Computed values

amorphous InGaZnO4 of low density (4.75 g/cm³), O atom (bonded to 4 Zn; 3.15 Å from the defect) at interstitial H (charge +1; as a hydroxyl; nearest metals Ga at 2.2 Å, Zn at 2.3 Å, Zn at 2.4 Å, In at 3.1 Å and Ga at 3.1 Å)
functional: r2SCAN meta-GGA
remark: such values missed their lab check; a learned potential made the glass; includes a lasting rearrangement of the glass
quadrupole coupling C_Q of ¹⁷O: 2.30 MHz
field-gradient asymmetry η: 0.15